First-principles data

We ran DFT (PBE) on the tetragonal Nb₄N₅(001) surface in I4/m (8.6 Å slab) and found that its mean NN distance is 2.063 Å, its z_max − z_min of the slab's atomic positions is 6.866 Å and its shortest nearest-neighbor distance is 2.023 Å.

When a sheet of Si6As5P is calculated with DFT (PBE), the mean NN distance is 2.358 Å, the separation of the outermost nuclei along the surface normal is 4.874 Å, the unit-cell edge length a is 3.668 Å, the unit-cell edge length b is 21.26 Å, the avg. distance from P to its 3 NNs is 2.307 Å and the avg. distance from As to its 3 NNs is 2.407 Å.

We ran DFT (PBE) on the tetragonal HfCoNiSi₂(100) surface in I4̄m2 (7.5 Å slab) and found that its mean NN distance is 2.321 Å, its z_max − z_min of the slab's atomic positions is 6.022 Å and its shortest nearest-neighbor distance is 2.203 Å.

We ran DFT (PBEsol) on the (001) surface of B20 CoSi in P213 (6.6 Å film) and found that its mean NN distance is 2.281 Å, its z_max − z_min of the slab's atomic positions is 5.074 Å and its shortest nearest-neighbor distance is 2.262 Å.

We ran DFT (PBEsol) on the (010) surface of GeSiO4 in Cmmm (12.2 Å film) and found that its mean NN distance is 1.796 Å, its z_max − z_min of the slab's atomic positions is 11.62 Å and its shortest nearest-neighbor distance is 1.698 Å.

We ran DFT (PBEsol) on an ultrathin sheet of NbSnPtSe₂S₄ and found that its mean NN distance is 2.469 Å, its separation of the outermost nuclei along the surface normal is 3.421 Å, its unit-cell edge length a is 3.534 Å, its unit-cell edge length b is 18.10 Å, its avg. distance from S to its 3 NNs is 2.487 Å and its avg. distance from Se to its 3 NNs is 2.600 Å.

When the trigonal Ga₂NAs(112̄0) surface in P3m1 (3.6 Å slab) is calculated with DFT (PBE), the mean NN distance is 2.003 Å, the z_max − z_min of the slab's atomic positions is 2.904 Å and the shortest nearest-neighbor distance is 1.861 Å.

We ran DFT-LDA on the orthorhombic AgCdIn(110) surface in Fmmm (4.7 Å slab) and found that its mean NN distance is 2.775 Å, its z_max − z_min of the slab's atomic positions is 3.625 Å and its shortest nearest-neighbor distance is 2.729 Å.

We ran DFT (PBEsol) on a (111) film of Pd (about 9 Å thick, with Pt for the outermost Pd) and found that its mean NN distance is 2.733 Å, its separation of the outermost nuclei along the surface normal is 6.763 Å and its dNN between a substituted site and the rest of the film is 2.766 Å.

When the trigonal Cd₂HgSeTe₂(112̄0) surface in P3m1 (6.8 Å slab) is calculated with DFT (PBEsol), the mean NN distance is 2.687 Å, the z_max − z_min of the slab's atomic positions is 5.053 Å and the shortest nearest-neighbor distance is 2.583 Å.

When a thin (001)-oriented layer of Sr₂PdO₃ (ca. 13 Å thick, outermost strontium exchanged for barium) is calculated with DFT (PBEsol), the mean NN distance is 2.201 Å, the separation of the outermost nuclei along the surface normal is 10.54 Å and the dNN between a substituted site and the rest of the film is 2.655 Å.

When the (110) surface of NiO in Fm-3m (5.8 Å film) is calculated with DFT (PBEsol) (remark: not the ground state), the mean NN distance is 1.975 Å, the z_max − z_min of the slab's atomic positions is 4.245 Å and the shortest nearest-neighbor distance is 1.921 Å.

When the tetragonal Ba₃Sc₂O₆(101) surface in I4/mmm (4.0 Å slab) is calculated with DFT (PBEsol), the mean NN distance is 2.153 Å, the z_max − z_min of the slab's atomic positions is 3.369 Å and the shortest nearest-neighbor distance is 1.936 Å.

We ran DFT (PBE) on the rhombohedral RhCo(101̄0) surface in R3̄m (5.3 Å slab) and found that its mean NN distance is 2.497 Å, its z_max − z_min of the slab's atomic positions is 4.491 Å and its shortest nearest-neighbor distance is 2.432 Å.

We ran DFT (r2SCAN) on the (100) surface of GaAlAs2 in Pmn21 (8.1 Å film) and found that its mean NN distance is 2.431 Å, its z_max − z_min of the slab's atomic positions is 6.500 Å and its shortest nearest-neighbor distance is 2.418 Å.

We ran DFT (PBE) on the monoclinic BaNi₂As₂(001) surface in C2/m (7.9 Å slab) and found that its mean NN distance is 2.513 Å, its z_max − z_min of the slab's atomic positions is 6.749 Å and its shortest nearest-neighbor distance is 2.310 Å.

We ran DFT (r2SCAN) on the (110) surface of rock-salt SnSe in Fm-3m (12.6 Å film) and found that its mean NN distance is 2.776 Å, its z_max − z_min of the slab's atomic positions is 11.16 Å and its shortest nearest-neighbor distance is 2.771 Å.

When the (0001) surface of Ta2NbCo9 in P-3m1 (18.9 Å film) is calculated with DFT (PBE), the mean NN distance is 2.538 Å, the z_max − z_min of the slab's atomic positions is 16.68 Å and the shortest nearest-neighbor distance is 2.495 Å.

When a thin (110)-oriented layer of CuInAl (ca. 9 Å thick, outermost indium exchanged for gallium) is calculated with DFT (PBE), the mean NN distance is 2.521 Å, the separation of the outermost nuclei along the surface normal is 6.274 Å and the dNN between a substituted site and the rest of the film is 2.465 Å.

We ran DFT (PBEsol) on a (010) slab of orthorhombic NiSi (nickel monosilicide) in Pmmn (9.8 Å slab) and found that its mean NN distance is 2.310 Å, its z_max − z_min of the slab's atomic positions is 8.148 Å and its shortest nearest-neighbor distance is 2.263 Å.

When the (0001) surface of α-Ga2O3 in R-3c (13.4 Å film) is calculated with DFT (PBEsol), the mean NN distance is 1.896 Å, the z_max − z_min of the slab's atomic positions is 11.37 Å and the shortest nearest-neighbor distance is 1.782 Å.

When the hexagonal ScHf₅(101̄0) surface in P6̄2m (9.5 Å slab) is calculated with DFT (PBEsol), the mean NN distance is 3.007 Å, the z_max − z_min of the slab's atomic positions is 7.648 Å and the shortest nearest-neighbor distance is 2.979 Å.

When the (101) surface of TiSb2 in I4/mcm (11.0 Å film) is calculated with DFT (PBE), the mean NN distance is 2.822 Å, the z_max − z_min of the slab's atomic positions is 9.584 Å and the shortest nearest-neighbor distance is 2.765 Å.

We ran DFT (PBEsol) on the orthorhombic InGa₃AlAs₅(010) surface in Imm2 (8.1 Å slab) and found that its mean NN distance is 2.459 Å, its z_max − z_min of the slab's atomic positions is 6.797 Å and its shortest nearest-neighbor distance is 2.422 Å.

When the tetragonal ordered Zr₀.₅Ti₀.₅N(110) surface in P4/mmm (6.7 Å slab) is calculated with DFT (PBE), the mean NN distance is 2.155 Å, the z_max − z_min of the slab's atomic positions is 4.629 Å and the shortest nearest-neighbor distance is 2.014 Å.

When the rhombohedral InGaSbBi(112̄0) surface in R3m (4.5 Å slab) is calculated with DFT (PBEsol), the mean NN distance is 2.698 Å, the z_max − z_min of the slab's atomic positions is 3.221 Å and the shortest nearest-neighbor distance is 2.611 Å.

We ran DFT (PBE) on the rhombohedral ordered GaP₀.₅Sb₀.₅(112̄0) surface in R3m (4.1 Å slab) and found that its mean NN distance is 2.406 Å, its z_max − z_min of the slab's atomic positions is 3.011 Å and its shortest nearest-neighbor distance is 2.320 Å.

When the (10-10) surface of ZrMo2N3 in P6322 (8.7 Å film) is calculated with DFT-LDA, the mean NN distance is 2.097 Å, the z_max − z_min of the slab's atomic positions is 7.304 Å and the shortest nearest-neighbor distance is 2.020 Å.

When a (010) slab of monoclinic NiAl₃ (nickel trialuminide) in C2/m (4.2 Å slab) is calculated with DFT (PBEsol), the mean NN distance is 2.590 Å, the z_max − z_min of the slab's atomic positions is 3.009 Å and the shortest nearest-neighbor distance is 2.436 Å.

When the rhombohedral ZrTaB₂(101̄0) surface in R3̄m (3.9 Å slab) is calculated with DFT (PBE), the mean NN distance is 2.181 Å, the z_max − z_min of the slab's atomic positions is 2.491 Å and the shortest nearest-neighbor distance is 1.913 Å.

We ran DFT (PBEsol) on the trigonal SbTe(101̄0) surface in P3̄m1 (5.0 Å slab) and found that its mean NN distance is 2.815 Å, its z_max − z_min of the slab's atomic positions is 4.525 Å and its shortest nearest-neighbor distance is 2.711 Å.

When a (001) slab of Ni (nickel) (5.2 Å slab) is calculated with DFT (PBEsol), the mean NN distance is 2.413 Å, the z_max − z_min of the slab's atomic positions is 3.361 Å and the shortest nearest-neighbor distance is 2.413 Å.